Formula & System & Method & Remark & 0 K thermochemical threshold energy [eV] \\
\hline
dissociative electron ionization of gaseous Si(CF$_{3}$)$_{3}$ to CF$_{3}$, rearranged Si(CF$_{3}$)$_{2}$⁺ and 2e⁻ & - & r²SCAN-D4//ωB97X-D3(BJ) & not checked against measurements & 9.88 \\
gas-phase dissociative electron attachment e⁻ + SiMe(NH2) → SiMe⁻ + NH2 & - & B2GP-PLYP-D3(BJ)//ωB97X-D3(BJ) & not checked against measurements & 3.72 \\
gas-phase dissociative ionization e⁻ + InH3(OMe2) → InH2(OMe2)⁺ + H + 2 e⁻ & - & ωB97M-V//ωB97X-D3(BJ) & not checked against measurements & 8.70 \\
SiI⁺ + Br + 2e⁻ channel in electron ionization of gaseous SiBrI & - & r²SCAN-D4//ωB97X-D3(BJ) & not checked against measurements & 10.99 \\
the gas-phase dissociative ionization e⁻ + ScMe2(OH) → ScMe(OH) + CH3⁺ + 2 e⁻ & - & r²SCAN-D4//ωB97X-D3(BJ) & not checked against measurements & 12.85 \\
the gas-phase dissociative electron attachment e⁻ + BF3(thf) → BF3⁻ + THF & thf: tetrahydrofuran & B2GP-PLYP-D3(BJ)//ωB97X-D3(BJ) & not checked against measurements & 1.30 \\
gas-phase dissociative ionization e⁻ + GeMe2Br2 → GeMeBr2⁺ + CH3 + 2 e⁻ & - & CCSD(T)//ωB97X-D3(BJ) & not checked against measurements & 10.82 \\
the gas-phase dissociative ionization e⁻ + BF3(py) → BF2(py) + F⁺ + 2 e⁻ & py: pyridine & PBE0-D3(BJ)//ωB97X-D3(BJ) & not checked against measurements & 22.98 \\